Q: What does HSE06 on r2SCAN geometries give for a Ga atom (bonded to 5 O at 1.88 to 2.09 Å) in amorphous In-Ga-Zn oxide (In:Ga:Zn = 1:4:1) (defect-free, quenched sample 7) (remark: such values missed their lab check; a learned potential made the glass)?
A: The quadrupole interaction constant C_Q of the ⁷¹Ga nucleus is -24.5 MHz.

Q: What does DFT-r2SCAN give for a Ga atom (bonded to 4 O; 2.42 Å from the defect) at interstitial H (charge -1; as a hydroxyl; nearest metals Ga at 2.4 Å, Ga at 2.4 Å, Ga at 2.6 Å, Ga at 2.9 Å and Ga at 3.0 Å) in gallium zinc oxide (amorphous, 2 Ga per 1 Zn) (remark: such values missed their lab check; a learned potential made the glass; metals trap two of the electrons; includes a lasting rearrangement of the glass)?
A: The quadrupole interaction constant C_Q of the ⁷¹Ga nucleus is 14.0 MHz and the EFG asymmetry parameter η is 0.02.

Q: What does DFT-r2SCAN give for a Ga atom (bonded to 4 O; 3.88 Å from the defect) (the higher in coupling of 2 such) at an O vacancy holding two H (charge +2; as one H on metal and a hydroxyl; the missing O was bonded to 3 Ga; nearest metals Ga at 2.0 Å, Ga at 2.1 Å, Ga at 2.3 Å, Ga at 2.8 Å and Ga at 3.1 Å) in indium gallium oxide (amorphous, 1 In per 2 Ga) (remark: such values missed their lab check; a learned potential made the glass)?
A: The quadrupole interaction constant C_Q of the ⁷¹Ga nucleus is 11.1 MHz and the EFG asymmetry parameter η is 0.70.

Q: What does DFT-r2SCAN give for a Ga atom (bonded to 4 O; 3.20 Å from the defect) at interstitial H (charge -1; as a hydroxyl; nearest metals Ga at 2.4 Å, Ga at 2.5 Å, Ga at 2.6 Å, Ga at 3.1 Å and Ga at 3.2 Å) in gallium zinc oxide (amorphous, 5 Ga per 1 Zn) (remark: such values missed their lab check; a learned potential made the glass; metals trap two of the electrons; includes a lasting rearrangement of the glass)?
A: The quadrupole interaction constant C_Q of the ⁷¹Ga nucleus is -22.7 MHz and the EFG asymmetry parameter η is 0.41.

Task: estimate the DFT-r2SCAN result for a Ga atom (bonded to 4 O; 3.96 Å from the defect) at interstitial H (charge -1; as H on metal; nearest metals Ga at 1.6 Å, In at 2.0 Å, In at 3.3 Å, Ga at 3.4 Å and Ga at 3.5 Å) in indium gallium oxide (amorphous, 1 In per 5 Ga) (remark: such values missed their lab check; a learned potential made the glass; usually not the lowest form at this charge).
Answer: quadrupole interaction constant C_Q of the ⁷¹Ga nucleus 27.8 MHz and EFG asymmetry parameter η 0.42

Q: What does DFT-r2SCAN give for a Ga atom (bonded to 6 O; 4.00 Å from the defect) at an O vacancy holding one H (charge -1; as H on metal; the missing O was bonded to 3 Ga; nearest metals Ga at 1.7 Å, Ga at 1.7 Å, Ga at 2.0 Å, Ga at 3.3 Å and Ga at 3.3 Å) in amorphous-phase Ga2O3 (remark: such values missed their lab check; a learned potential made the glass; metals trap two of the electrons)?
A: The quadrupole interaction constant C_Q of the ⁷¹Ga nucleus is 19.8 MHz and the EFG asymmetry parameter η is 0.86.

Q: What does LAK on r2SCAN geometries give for a Ga atom (bonded to 4 O; 3.92 Å from the defect) at interstitial H (charge -1; as a hydroxyl; nearest metals Ga at 2.5 Å, In at 2.7 Å, In at 2.9 Å, In at 2.9 Å and In at 3.0 Å) in amorphous mixed oxide of indium, gallium and zinc in the atomic proportions 3:2:1 (remark: such values missed their lab check; a learned potential made the glass; it may ionize in a larger cell; metals trap two of the electrons, and in HSE06 such forms are almost never as stable as charge +1; includes a lasting rearrangement of the glass)?
A: The quadrupole interaction constant C_Q of the ⁷¹Ga nucleus is -19.6 MHz.